Simulation summary

- MnZnP4 (P21/c): PBE lattice constant a 8.964 Å, lattice constant b 7.324 Å, lattice constant c 7.659 Å, β of the conventional cell 102.4 °
- Al2B3N4Sb (Cm): PET-OMAD-S (machine-learned potential) volume 10 Å³/atom
- VNbSe4 (P-6m2), -1.6% biaxial strain in the (0001) plane: PBE+D3(BJ) magnetic moment 0.2 μB/atom
- NbMoCo4 (F-43m), -3.6% biaxial strain in the (001) plane, other dimensions held: SevenNet-0 (machine-learned potential) energy relative to the unstrained cell 53.47 meV/atom, mean in-plane stress, positive in tension -21.16 GPa
- TaRu3 (P63/mmc): PET-OMat-S (machine-learned potential) energy relative to the Pm-3m structure 3.64 meV/atom
- KMg2Ga (F-43m): PET-MAD-S 1.6 (machine-learned potential) shear modulus (Hill average) 3.80 GPa, Young's modulus (Hill average) 10.81 GPa, elastic constant C11 28.64 GPa, elastic constant C12 21.32 GPa, elastic constant C44 3.89 GPa, Poisson's ratio (Hill average) 0.424
- MgCdZnS3 (P3m1): MACE-MPA-0+D3(BJ) (machine-learned potential) bulk modulus 63 GPa
- SrO2 (I4/mmm), at 4 GPa: rSCAN calculated band gap 3.5 eV